Calculated properties

ordered Hg0.75Zn0.25S0.25Te0.75 in No. 160 by PBEsol (remark: doubtful: the gap is so narrow that the bands may be crossed or inverted) -> computed band gap 0.04 eV
NaMnBi in P4/nmm by TPSSh -> computed band gap 1.17 eV
La2HfScGa4 in No. 123 by PET-OMAD-S (machine-learned potential) -> energy of formation -0.54 eV per atom
Ti3VAl2N2 in No. 164 by PBEsol -> volume 12.5 Å³ per atom
CsCuF4 in No. 123 by PBEsol -> density of states within about 0.2 eV of the Fermi level 0.247 states/eV per atom
Ca3Ag2Sn2As4 in No. 164, under biaxial strain of +1% in the (0001) plane by r²SCAN+rVV10 -> density of states within about 0.4 eV of the Fermi level 0.134 states/eV per atom, energy relative to the unstrained cell 2.201 meV/atom, mean in-plane stress, positive in tension 1.425 GPa
Fe2ZnSi in No. 123, +4.5% axial strain in the [001] direction by TPSS -> net moment 0.49 μB per atom
SnWO5 in No. 5, +3% axial strain in the [010] direction by optPBE-vdW -> hole mass (harmonic mean over directions) 3.190 m_e
ordered Mg0.4Cd0.6S0.4Te0.6 in No. 160, keeping the Mg2Zn3S2Te3 lattice by PBEsol -> computed band gap 0.47 eV
α-tin(II) oxide in No. 129 by r²SCAN (remark: doubtful: the gap is so narrow that the bands may be crossed or inverted) -> computed smallest direct gap 2.257 eV [experiment: smallest direct gap 2.27 eV]
AgHg2GaS4 in I-42m by r²SCAN -> shear modulus (Hill average) 17.11 GPa, Young's modulus (Hill average) 47.07 GPa, elastic constant C11 77.97 GPa, elastic constant C12 56.92 GPa, elastic constant C13 55.99 GPa
CaZn3Se3Te in No. 160 by r²SCAN -> computed smallest direct gap 1.211 eV